Simulation summary

According to PBEsol+U+V (U and V by linear response), tetragonal O4PtV (I4_1md) (element: V) has a largest moment of an atom by PBEsol+U+V of 0.87 μB.
According to PBEsol+U+V (U and V by linear response), CoMn2F6 (P-31m) (element: Mn) has a largest moment of an atom by PBEsol+U+V of 4.24 μB.
According to PBEsol+U+V (U and V by linear response), Ca3Co3Fe2O12 (Ia-3d) (element: Co) has a largest moment of an atom by PBEsol+U+V of 3.82 μB.
According to PBEsol+U+V (U and V by linear response), monoclinic nickel(III) oxyhydroxide (Cm) (element: Ni) has a largest moment of an atom by PBEsol+U+V of 1.19 μB.
At the PBEsol+U+V (U and V by linear response) level, monoclinic CuNi4O5 (C2/m) (element: Ni) shows a largest moment of an atom by PBEsol+U+V of 1.66 μB.
At the PBEsol+U+V (U and V by linear response) level, rhombohedral Ac2NiO6Pd (R-3) (element: Ni) shows a largest moment of an atom by PBEsol+U+V of 1.68 μB.
At the PBEsol+U+V (U and V by linear response) level, Ca2FeF6 (Immm) shows a largest moment of an atom by PBEsol+U+V of 3.58 μB.
According to PBEsol+U+V (U and V by linear response), tetragonal Cr3FeLi4O8 (P-4m2) (element: Cr) has a largest moment of an atom by PBEsol+U+V of 3.87 μB.
According to PBEsol+U+V (U and V by linear response), KNiFeF6 (Pmmm) (element: Fe) has a largest moment of an atom by PBEsol+U+V of 3.95 μB.
At the PBEsol+U+V (U and V by linear response) level, tetragonal CoKO2 (I-42d) (element: Co) shows a largest moment of an atom by PBEsol+U+V of 2.72 μB.
At the PBEsol+U+V (U and V by linear response) level, orthorhombic vanadium ferrite (Imma) (element: V) shows a largest moment of an atom by PBEsol+U+V of 3.69 μB.
According to PBEsol+U+V (U and V by linear response), orthorhombic Cl2FTi (Immm) (element: Ti) has a largest moment of an atom by PBEsol+U+V of 0.69 μB.
According to PBEsol+U+V (U and V by linear response), Fe2P2O7 (C2/m) has a largest moment of an atom by PBEsol+U+V of 3.46 μB.
At the PBEsol+U+V (U and V by linear response) level, tetragonal AgCs2F6 (I4/mmm) (element: Ag) shows a largest moment of an atom by PBEsol+U+V of 0.34 μB.
At the PBEsol+U+V (U and V by linear response) level, monoclinic lithium iron(III) diphosphate (C2) shows a largest moment of an atom by PBEsol+U+V of 3.97 μB.
According to PBEsol+U+V (U and V by linear response), β-MnS (F-43m) (element: Mn) has a largest moment of an atom by PBEsol+U+V of 4.31 μB.